Simulation summary

Compound & Symmetry & Case & observed & Functional & Binding energy of the lowest zero-momentum exciton [eV] & Lowest bright exciton energy [eV] & n(589 nm) with excitonic effects \\
\hline
hexagonal CaF$_2$ (calcium fluoride) & P6$_3$/mmc & at p = 12 GPa & CaF2 (Fm-3m) at ambient pressure: exciton binding energy 1 eV (single crystal, from exciton peak to conduction band bottom, spectra accuracy about 0.6 eV, X-ray emission/quantum yield spectra), refractive index 1.43 (mean index) & HSE06+BSE & 1.064 & 7.764 & 1.647 \\